Computed values

crystal & system & method & remark & result \\
\hline
reaction Ru(cymene)(chd)* → Ru(chd)* + cymene* on Ru(10-15) & chd: 1,3-cyclohexadiene, cymene: p-cymene & rev-vdW-DF2 & this method missed its lab check; the barrier may be far too high, as the path may not begin at the reactant's lowest pose & E_a from the adsorbed reactant 1.02 eV; transition-state energy referenced to the vapour-phase reactant -4.65 eV \\
MoOF2(a) → MoF2(a) + O(a) on the Mo(111) facet & - & r²SCAN+rVV10//rev-vdW-DF2 & the same calculation in rev-vdW-DF2 missed its lab check & E_a from the adsorbed reactant 0.92 eV \\